First-principles data

formula, space group, theory, formation energy [eV per atom]
BaGeO3, "P-1, no. 2", r²SCAN, -2.5